Computed values

Task: estimate the r²SCAN+rVV10 result for Cs$_{2}$LiPrBr$_{6}$ in Fm$\bar{3}$m, No. 225 (remark: 4f moments left out).
Answer: net spin moment 0.0 μ_B/atom

Task: estimate the the learned potential PET-MAD, at its own relaxed structure and not DFT's result for ordered Hf$_{0.5}$Ti$_{0.5}$Te$_{0.5}$Se$_{0.5}$ in P4mm, No. 99.
Answer: volume after relaxation with a machine learning potential 22.16 Å³ per atom, E$_{f}$ (MLIP energies, MLIP-relaxed geometries) -1.060 eV per atom and MLIP energy above competing phases (MLIP-relaxed structures) 3 meV atom⁻¹

Q: What does r²SCAN give for SrBeF$_{4}$ in P2$_{1}$/c, No. 14?
A: The r2SCAN electronic dielectric constant is 2.07.

Q: What does HSE06 give for Bi(CO$_{3}$)F in Amm2, No. 38?
A: The calculated band gap is 5.6 eV.